Simulation summary

[GGA-PBEsol] Al2 In1 P2 Sb1 (I-4m2): computed E_g^dir = 0.872 eV
[HSE] ScAl2CNO (R-3m): computed E_g^dir = 1.963 eV, reciprocal of the direction-averaged inverse hole effective mass = 0.422 m₀
[GLLB-SC] zinc monoxide (ZnO) (F-43m), under biaxial strain of +0.8% in the (110) plane: computed E_g^dir = 2.130 eV; vs experiment: unstrained ZnO (zinc blende, F-43m): band gap 3.27 eV
[r2SCANh] Rb2Mg2H4ClF (I4/mmm): computed E_g^dir = 3.306 eV
[HSE] Y2S3 (C2/m): computed E_g^dir = 2.927 eV; vs experiment: Y2S3 (monoclinic, P21/m): band gap 2.58 eV
[HSE] K1 P3 Zn4 (R-3m): computed E_g^dir = 1.386 eV
[r²SCAN] Ba1 I1 K1 Se1 (P4/mmm): computed E_g^dir = 2.710 eV
[SCAN0] HgSe (P3221), -1.5% uniaxial strain along [1-100]: computed E_g^dir = 2.905 eV; vs experiment: unstrained HgSe (F-43m): band gap 0.0 eV (zero-gap material)
[M08-HX] Cu2 S3 Se1 Si1 Sr1 (P1): computed E_g^dir = 5.090 eV
[DD-PBE0] Al2 Ga1 P3 (P3m1), under 8 GPa pressure: computed E_g^dir = 3.217 eV
[LDA] O1 P1 Sc1 Zn1 (R-3m): computed E_g^dir = 0.856 eV
[TPSSh] Cd2 Mg4 Se5 Te1 (P1): computed E_g^dir = 2.567 eV
[B3PW91] cinnabar-type mercury monoxide, +2.4% [0001] uniaxial strain: computed E_g^dir = 3.155 eV
[MVS] Al2PSb (R3m): computed E_g^dir = 1.402 eV
[RS-DDH] Hg1 Mg2 Se5 Zn2 (R3m), constrained to the Mg2HgZn2S5 lattice: computed E_g^dir = 2.091 eV
[HISS] Ge1 Si1 (Pmma): computed E_g^dir = 1.410 eV